DFT results

ordered Hf0.5Zr0.5N (P-3m1), neutral vacant Hf site, cell size N_atoms = 32 | DFT (r2SCAN) | near-Fermi-level density of states (DOS, window half-width ≈ 0.4 eV): 0.256 states/eV per atom
HfNbN2 (P3m1) | DFT-PBE (remark: doubtful: the average over energy may be far from the value at the Fermi level itself, and can even change the other way) | near-Fermi-level density of states (DOS, window half-width ≈ 0.4 eV): 0.348 states/eV per atom
Ta5Ge3 (Fmmm), In incorporated on the Ge sublattice (9-fold site), 1 of 12 replaced | DFT-PBEsol | near-Fermi-level density of states (DOS, window half-width ≈ 0.4 eV): 0.358 states/eV per atom
WNbS2Se2 (P3m1), Cl incorporated on the Se sublattice (next to 3 Nb), x_Cl = 12.5% | GFN1-xTB (tight binding) | near-Fermi-level density of states (DOS, window half-width ≈ 0.4 eV): 0.439 states/eV per atom